Computed values

zincblende Si0.5Ge0.5, (110) in-plane biaxial strain of +1.6%, no out-of-plane cell relaxation
functional: MS2
energy relative to the unstrained structure: 7.558 meV per atom
mean in-plane normal stress in the tension-positive convention: 3.362 GPa

Gd3CSb (Pm-3m), [110]–[001] shear strain: +2.25%
functional: PET-OMat-S (machine-learned potential)
energy relative to the unstrained structure: 1.497 meV per atom
shearing stress (τ): 0.890 GPa

strontium titanium oxide (SrTiO3) (Amm2), +2% (010) biaxial strain
functional: DFT (PBE)
energy relative to the unstrained structure: 8.380 meV per atom
mean in-plane normal stress in the tension-positive convention: 5.374 GPa

AuCuSn2 (P-3m1), +3% axial strain along [1-100] at fixed cross-section
functional: PET-MAD-S 1.6 (machine-learned potential)
energy relative to the unstrained structure: 5.915 meV per atom
uniaxial normal stress (compression negative): 2.997 GPa

phenacite-type germanium(IV) nitride, -1.2% (0001) biaxial strain
functional: DFT (PBE)
energy relative to the unstrained structure: 4.476 meV per atom
mean in-plane normal stress in the tension-positive convention: -4.690 GPa

ordered Hf0.75Zr0.25SeTe, ultrathin sheet, isotropic in-plane strain of +3%
functional: DFT (PBE)
energy relative to the unstrained structure: 12.15 meV per atom
mean normal membrane stress (tension positive): 1.488 N/m

CdHgZnTe3 (P3m1), -0.8% [11-20] uniaxial strain
functional: DFT (PBE)
energy relative to the unstrained structure: 0.278 meV per atom
uniaxial normal stress (compression negative): -0.304 GPa

Y2CdS4 thiospinel, (001) in-plane biaxial strain of +1%, no out-of-plane cell relaxation
functional: PET-OMAD-S (machine-learned potential)
energy relative to the unstrained structure: 2.140 meV per atom
mean in-plane normal stress in the tension-positive convention: 1.380 GPa

Ni2Cu3 (C2/m), -1% (001) biaxial strain
functional: MACE-MPA-0 (machine-learned potential)
energy relative to the unstrained structure: 1.572 meV per atom
mean in-plane normal stress in the tension-positive convention: -2.244 GPa

Fe2Co3Ni3 (P4mm), -2.25% [110] uniaxial strain
functional: PET-OMat-S (machine-learned potential)
energy relative to the unstrained structure: 4.652 meV per atom
uniaxial normal stress (compression negative): -6.279 GPa

rutile (titania), +0.5% (001) biaxial strain
functional: revPBE
energy relative to the unstrained structure: 0.509 meV per atom
mean in-plane normal stress in the tension-positive convention: 1.496 GPa

Co3Ni2Si10 (C2/m), -1% [001] uniaxial strain
functional: GFN1-xTB (tight binding)
energy relative to the unstrained structure: 0.633 meV per atom
uniaxial normal stress (compression negative): -1.420 GPa